First-principles data

MnInGaF6 in P312; r2SCAN+U; mean electron effective mass: 0.52 electron masses
Ni2Rh2Zn in C2/m; DFT (r2SCAN); interband ε2 (3 eV): 13; interband ε2 (5 eV): 5.5
KPaS3 in R-3; hybrid DFT (HSE06); calculated band gap: 2.9 eV
Br6KRbSn2 in R3; r2SCAN+rVV10; field gradient Vzz (Rb): 2.58 ×10²¹ V/m²; field gradient's asymmetry (Rb): 0.00; quadrupole coupling size (Rb): 8.33 MHz; highest NQR line (Rb): 4.17 MHz; field gradient Vzz (K): 0.95 ×10²¹ V/m²; field gradient's asymmetry (K): 0.00
Al2La3O9Ti in C2/m; r2SCAN+U; electrons per atom (filled shells, Ti 3d): 2.1; band centre from the valence band top (filled shells, Ti 3d): -4.09 eV; electrons per atom (filled shells, O 2p): 5.0; band centre from the valence band top (filled shells, O 2p): -5.29 eV
GeMg4Rh2Sn in P-6m2; DFT (r2SCAN); field gradient Vzz (Sn): 28.6 ×10²¹ V/m²; field gradient's asymmetry (Sn): 0.00; field gradient Vzz (Ge): 15.0 ×10²¹ V/m²; field gradient's asymmetry (Ge): 0.00; quadrupole coupling size (Ge): 71.0 MHz; highest NQR line (Ge): 11.8 MHz
Ag8Au2Sn in C2/m; DFT (r2SCAN); elastic constant (C46): 1.4 GPa
B1 BrNa; r2SCAN+rVV10; electrons per atom (filled shells, Br 4p): 5.7; band centre from the valence band top (filled shells, Br 4p): -0.90 eV
GdInSeTe in R3m; r2SCAN+rVV10; volume: 31 Å³ per atom
KCaCl3 in Cmcm; r2SCAN+rVV10; nearest neighbours (Ca–Cl): 2.69 Å; nearest neighbours (K–Cl): 3.08 Å
CoRe2O8·4H2O in P-1; hybrid DFT (HSE06); calculated least direct gap: 3.94 eV; calculated band gap with spin-orbit coupling: 3.91 eV
Ce2CuLaN4 in Cmcm; DFT (r2SCAN); formation energy: -1.3 eV per atom
IrMgRh6 in Fm-3m; DFT (r2SCAN); bulk modulus: 256 GPa
TiCoPtGa in F-43m; DFT (r2SCAN); plasma frequency: 1.73 eV; rms Fermi velocity: 3.00 ×10⁵ m/s; resistivity times mean free path: 50.4 ×10⁻¹⁶ Ω m²; spin polarisation of current: 100 %
Ca2CuSb2 in Cmc2_1; r2SCAN+rVV10; shear modulus: 18.6 GPa; Young's modulus: 48.4 GPa; Poisson ratio: 0.30; density: 4.83 g/cm³; hydrostatic bulk modulus: 32.0 GPa; universal anisotropy index: 3.3
AgGa2La4 in R-3m; DFT (r2SCAN); states at the Fermi level per eV per atom of its element (La 5d): 1.15; states at the Fermi level per eV per atom of its element (La 4f): 0.097; states at the Fermi level per eV per atom of its element (Ag 4d): 0.10; states at the Fermi level per eV per atom of its element (Ga 4s): 0.032; states at the Fermi level per eV per atom of its element (Ga 4p): 0.72
CaO4V2 in R3m; r2SCAN+U; energy above hull: 136 meV/atom; density: 4.04 g/cm³
GaMnZr2 in P4/mmm; DFT (r2SCAN); mean Bader charge (Zr): 0.90 e; mean Bader charge (Mn): -0.67 e; mean Bader charge (Ga): -1.13 e
La5Si2Sb in I4/mcm; DFT (r2SCAN); nearest neighbours (Si–Si): 2.60 Å; nearest neighbours (La–Si): 3.13 Å; nearest neighbours (La–Sb): 3.42 Å
TaNiPd2 in Pmmn; DFT (r2SCAN); electrons per atom (filled shells, Ta 5d): 3.9; band centre from the Fermi level (filled shells, Ta 5d): -3.16 eV; electrons per atom (filled shells, Ni 3d): 8.9; band centre from the Fermi level (filled shells, Ni 3d): -1.78 eV; electrons per atom (filled shells, Pd 4d): 9.2; band centre from the Fermi level (filled shells, Pd 4d): -3.87 eV
Ca3Ge3Zn in C2/m; DFT (r2SCAN); plasma frequency: 1.39 eV; rms Fermi velocity: 2.98 ×10⁵ m/s; resistivity times mean free path: 85.1 ×10⁻¹⁶ Ω m²; lowest plasma frequency: 1.10 eV; highest plasma frequency: 1.64 eV; resistivity times mean free path along best axis: 70.1 ×10⁻¹⁶ Ω m²
F5FeMn in C2/c; r2SCAN+U; log moment slope with log volume: 0.10; hydrostatic bulk modulus: 83.0 GPa
Cl5Dy3S2 in Pnma; hybrid DFT (HSE06) (remark: 4f levels left out); calculated least direct gap: 4.39 eV
AlI2Pd5 in I4/mmm; r2SCAN+rVV10; mean interband ε2 from 800 to 2500 nm: 14
La4Rh7Sb6 in Im-3m; DFT (r2SCAN); states at Fermi level with spin-orbit coupling: 0.58 per eV per atom
C12H16F4O4 in P-1; r2SCAN+rVV10 shifted to the HSE06 gap; onset of direct absorption at 1 per μm: 6.86 eV; calculated onset above band gap: 0.07 eV; onset of direct absorption at 10 per μm: 7.66 eV; direct absorption at 589 nm: 0.00 per μm; efficiency of an ideal solar cell 0.5 μm thick by direct absorption: 0.0 %
monoclinic O4PSm; DFT (r2SCAN); bulk over shear modulus: 2.02; longitudinal sound speed: 6.19 km/s; transverse sound speed: 3.38 km/s; mean sound speed: 3.77 km/s; Debye temperature: 492 K; minimum lattice thermal conductivity: 1.4 W/(m K)
HfTaMo in Imma; DFT (r2SCAN); volume: 19 Å³ per atom
F6MnSnZn in P-31c; r2SCAN+U; electron mass (in the ab plane): 0.63 m_e; electron mass (along c): 0.56 m_e
KMn2O4 in P-1; r2SCAN+U; elastic constant (C11): 210 GPa; elastic constant (C12): 77.4 GPa; elastic constant (C13): 23.8 GPa; elastic constant (C22): 216 GPa; elastic constant (C23): 30.6 GPa; elastic constant (C33): 121 GPa
Ca2O9V2 in C2/c; DFT (r2SCAN); bulk modulus: 43 GPa
Rb4CaU3O12 in Im-3m; r2SCAN shifted to the HSE06 gap; refractive index at long wavelengths: 1.98; electronic permittivity: 3.94; refractive index at 589 nm: 2.04; Abbe number: 23; onset of direct absorption at 1 per μm: 4.16 eV; calculated onset above band gap: 0.22 eV